Relaxed structures from a DFT study of the reaction SiHCl3* → SiCl3* + H* on Si-terminated CoSi2(111) precovered with 3.4 (EtCp) per nm²

They can include metastable forms and reference structures, such as a clean host or a free molecule. Learned potentials proposed many of the starting structures, and made any amorphous part.

A slab (C35Co48H45Si96), relaxed in rev-vdW-DF2 with the first 72 atoms held:
224
Lattice="13.1029 0 0 -6.5515 11.3475 0 0 0 32.5" pbc="T T F"
Si 4.368 0 6
Si 10.919 0 6
Si 1.092 1.891 6
Si 7.643 1.891 6
Si -2.184 3.783 6
Si 4.368 3.783 6
Si 1.092 5.674 6
Si 7.643 5.674 6
Si -2.184 7.565 6
Si 4.368 7.565 6
Si -5.46 9.456 6
Si 1.092 9.456 6
Co 2.184 0 6.772
Co 8.735 0 6.772
Co -1.092 1.891 6.772
Co 5.46 1.891 6.772
Co 2.184 3.783 6.772
Co 8.735 3.783 6.772
Co -1.092 5.674 6.772
Co 5.459 5.674 6.772
Co -4.368 7.565 6.772
Co 2.184 7.565 6.772
Co -1.092 9.456 6.772
Co 5.459 9.456 6.772
Si 0 0 7.544
Si 6.551 0 7.544
Si 3.276 1.891 7.544
Si 9.827 1.891 7.544
Si 0 3.783 7.544
Si 6.551 3.783 7.544
Si -3.276 5.674 7.544
Si 3.276 5.674 7.544
Si 0 7.565 7.544
Si 6.551 7.565 7.544
Si -3.276 9.456 7.544
Si 3.276 9.456 7.544
Si 2.184 0 9.088
Si 8.735 0 9.088
Si -1.092 1.891 9.088
Si 5.46 1.891 9.088
Si 2.184 3.783 9.088
Si 8.735 3.783 9.088
Si -1.092 5.674 9.088
Si 5.459 5.674 9.088
Si -4.368 7.565 9.088
Si 2.184 7.565 9.088
Si -1.092 9.456 9.088
Si 5.459 9.456 9.088
Co 0 0 9.861
Co 6.551 0 9.861
Co 3.276 1.891 9.861
Co 9.827 1.891 9.861
Co 0 3.783 9.861
Co 6.551 3.783 9.861
Co -3.276 5.674 9.861
Co 3.276 5.674 9.861
Co 0 7.565 9.861
Co 6.551 7.565 9.861
Co -3.276 9.456 9.861
Co 3.276 9.456 9.861
Si 4.368 0 10.633
Si 10.919 0 10.633
Si 1.092 1.891 10.633
Si 7.643 1.891 10.633
Si -2.184 3.783 10.633
Si 4.368 3.783 10.633
Si 1.092 5.674 10.633
Si 7.643 5.674 10.633
Si -2.184 7.565 10.633
Si 4.368 7.565 10.633
Si -5.46 9.456 10.633
Si 1.092 9.456 10.633
Si 0.005 -0.001 12.168
Si 3.265 1.883 12.171
Si 9.829 1.904 12.168
Si -0.001 3.752 12.17
Si 6.553 3.807 12.168
Si -3.266 5.671 12.193
Si 3.282 5.688 12.175
Si 0.007 7.561 12.167
Si 6.575 7.582 12.176
Si -3.265 9.453 12.169
Si 3.272 9.463 12.165
Si -0.026 11.346 12.188
Co 10.922 0.015 12.946
Co 7.644 1.913 12.931
Co 4.357 3.797 12.924
Co 1.096 5.653 12.921
Co 1.094 1.865 12.968
Co 10.925 3.768 12.967
Co 7.647 5.684 12.971
Co -2.169 7.583 12.95
Co 4.382 7.578 12.953
Co -5.424 9.487 12.98
Co 1.082 9.454 12.963
Co -2.224 11.338 12.995
Si 8.727 0.013 13.612
Si 5.455 1.904 13.611
Si -1.083 5.667 13.636
Si 2.187 7.553 13.636
Si 5.474 9.471 13.633
Si 11.999 1.887 13.748
Si 2.181 3.778 13.698
Si 8.739 3.794 13.727
Si 5.47 5.688 13.693
Si -4.352 7.572 13.68
Si -1.09 9.459 13.745
Si -4.372 11.346 13.816
Si 1.061 1.884 15.215
Si 7.665 1.951 15.245
Si 4.381 3.832 15.208
Si 1.123 5.603 15.231
Si 10.897 3.698 15.308
Si 7.638 5.673 15.329
Si -2.131 7.614 15.277
Si 4.406 7.573 15.306
Si -5.404 9.44 15.307
Si 1.067 9.403 15.3
Si -2.229 11.235 15.311
Si 4.328 11.316 15.261
Co 5.421 1.866 15.86
Co -1.089 5.64 15.892
Co 2.193 7.512 15.889
Co 5.495 9.455 15.882
Co 2.157 11.325 15.861
Co 2.193 3.728 16.047
Co 5.479 5.678 15.99
Co -4.33 7.565 15.951
Co 12.027 1.834 16.116
Co 8.736 3.809 16.109
Co -1.074 9.464 16.157
Co 2.174 0.004 16.339
Si 6.573 0.067 16.524
Si 3.33 1.914 16.471
Si -3.221 5.717 16.543
Si 6.488 11.285 16.55
Si 3.298 5.67 16.599
Si 9.792 1.81 16.731
Si 6.47 3.727 16.711
Si -0.046 3.846 16.702
Si 0.057 7.463 16.669
Si 3.232 9.425 16.686
Si 6.626 7.601 16.858
Si -3.284 9.358 16.941
C 2.068 2.762 17.991
C 1.047 0.504 18.141
C 2.337 1.232 18.092
C -0.108 1.556 18.071
C 8.574 3.624 18.195
C -0.975 9.27 18.239
C 0.557 2.944 18.301
H 4.545 8.835 18.382
C 9.179 2.245 18.527
C -0.24 7.959 18.519
C 7.083 3.526 18.555
C 3.541 9.238 18.607
H 2.703 3.32 18.694
H 9.093 4.446 18.708
C -2.429 9.076 18.716
H -0.489 10.135 18.716
H 12.217 1.332 18.811
C 6.504 7.585 18.849
H 3.059 0.935 18.852
H 4.924 1.593 18.867
H 5.473 7.165 18.891
H -5.567 11.073 18.911
H 10.658 0.052 19.013
C 8.044 1.466 19.087
H 6.639 4.338 19.14
C -1.259 7.066 19.096
C -2.478 7.645 19.126
H 0.714 8.049 19.056
C 6.904 2.196 19.16
H 10.046 2.286 19.205
H 2.701 7.239 19.299
H 8.146 0.443 19.45
H 7.651 5.68 19.353
H -1.047 6.037 19.383
H 5.97 9.746 19.419
C 3.68 10.476 19.403
H -1.708 4.039 19.507
H -3.401 7.175 19.461
C 2.897 8.283 19.544
H -2.609 11.044 19.535
C 5.602 1.752 19.728
C 0.401 3.516 19.714
H 0.859 4.523 19.712
C 7.358 6.671 19.661
C 6.519 8.841 19.664
C -2.828 10.021 19.858
H -3.912 9.949 20.041
H 5.737 0.778 20.222
C -1.026 3.596 20.25
H 4.737 3.71 20.202
H 1.015 2.905 20.407
H -1.414 2.601 20.515
C 4.954 2.75 20.695
C 2.721 8.901 20.747
C 3.194 10.276 20.663
C 7.715 7.264 20.835
C 7.193 8.623 20.822
H 9.481 5.038 20.889
H -0.97 9.802 20.999
H 4.004 2.352 21.084
H -1.07 4.212 21.16
C -2.06 9.768 21.16
H 9.67 0.935 21.402
H 5.611 2.955 21.554
H 7.941 4.574 21.641
H 2.303 8.446 21.647
H -2.294 8.783 21.585
H 7.311 9.342 21.636
C 8.846 5.187 21.776
C 3.206 11.257 21.797
H -2.313 10.534 21.91
H 11.921 0.014 22.032
C 8.496 6.661 21.963
H -3.679 7.244 22.115
H 2.323 11.094 22.439
H 9.395 4.798 22.645
C 4.481 11.145 22.646
H 7.919 6.793 22.897
H 4.6 10.128 23.05
H 11.014 0.504 23.489
